DFT results

## monoclinic CuO in C2/c, double counting: following, kelvin: 600
r2SCAN+DMFT at 600 K, paramagnetic results
largest long-lived local moment along one axis in paramagnetic DMFT: 0.82 μ_B
maximum instantaneous local moment along a single axis (DMFT): 0.93 μ_B